compound, case, method, remark, result
diamond cubic Si, "Sn at a substitutional site next to an interstitial Co atom, charge +1, spin 1, about C2v symmetry, nucleus: Si with 4 Si at 2.35 to 2.36 Å, 4.48 Å from the atom with the most spin, mean of 2 alike", DD-PBE0 on HSE06 geometries, -, atomic spin population (Voronoi partitioning) 0.008 electrons
α-cristobalite SiO2(101) with 4.9 single silanols per nm², "band of the symmetric Al-C stretch of CH3 bonded to Al (mixed with the rock of CH3 bonded to Al; the higher in wavenumber of 2 such; one mode per cell) at the reacting site after the step O-SiMe3* + Al2Me6 → O-Al2Me5* + SiMe4 (earlier: SiMe3(NMe2) binds at O-H and loses NMe2 as HNMe2), 1.6 nm² cell", r²SCAN+rVV10, not checked against measurements; the product may have lower forms, "infrared intensity I⊥ (per cell, field perpendicular to the surface plane) 3.0 km/mol"
interstitial O near the monoclinic HfO2(001)/amorphous SiO2 interface, "2.2 Å into the monoclinic HfO2 from interface 1, bonded to 2 Hf + 1 O at charge +2, bonded to 2 Hf + 1 Si at charge -2", TASK, one site in one model; the defect moves or rebonds away from this site; not converged with the cell's size; its depth differs with its charge; the same calculation in HSE06 missed its lab check, Fermi level above the monoclinic HfO2 VBM at which charge states 0 and -2 have equal formation energy 0.95 eV
interstitial O near the interface of amorphous HfO2 on amorphous In2O3, "2.5 Å into the amorphous HfO2 from interface 1, bonded to 2 Hf + 1 O at charge +2, bonded to 3 Hf at charge -2, Fermi level at the VBM of amorphous In2O3, against O2 molecules", r2SCAN, one site in one model; the defect moves or rebonds away from this site; not checked against measurements, "formation energy, charge state -1 1.51 eV"
zirconium interfacial diffusion at the coincidence-lattice interface of Cu(111) against Ru(0001), "CSL-type match of 13:12 surface cells, in-plane rotation 16.1°, Ru strain -2.7% and -2.7%", RPBE, the same calculation in r2SCAN missed its lab check; an idealized interface, E_seg relative to the most stable bulk Cu site (negative = bound) -1.06 eV
pristine W(110), "F atom (bonded to W, and to W of the surface; one of 3 alike) of intact adsorbed WF6, adsorbed at a surface density of 0.88 × 10¹⁴ per cm²", PBEsol ΔSCF on r²SCAN+rVV10 geometries, "not checked against measurements; at best metastable, as a reacted form is lower", "F 1s BE shift (after adding the work function of the surface without adsorbates, reference: F attached to W in WF6 vapor) -3.45 eV"
"m-HfO2 (-111) slab in vacuum (P21/c, 6 cation layers)", "2 H2O on each face, 2 Gd_Hf + 1 V_O per 44 Å² cell, dopants in the surface cation layer", r²SCAN on r²SCAN+rVV10 geometries, not checked against measurements, dissolution energy of bixbyite Gd2O3 with displaced host cations forming monoclinic HfO2 -0.179 eV per Gd
the reaction Si2H6* → SiH3SiH2* + H* on Ni/Si-terminated NiSi(111) precovered with 6.9 Cl per nm², 1.16 nm² cell, r²SCAN+rVV10//rev-vdW-DF2, the same calculation in rev-vdW-DF2 missed its lab check on clean surfaces' barriers; the surface itself rearranges; it binds differently on the clean surface; the clean surface's value is doubtful; the top lies below the separated reactants or products, ΔETS relative to the clean surface (gas-phase reference for both) 0.12 eV